- monoclinic Bi₃In₂Ag₂Au₃ [#12]: PBEsol energy of formation 0.02 eV/atom
- orthorhombic MoNb₃O₈ [#65]: SCAN (remark: doubtful: the cells may be in different spin or electronic states, so their differences needn't come from the stated change) net moment 0.25 μB/atom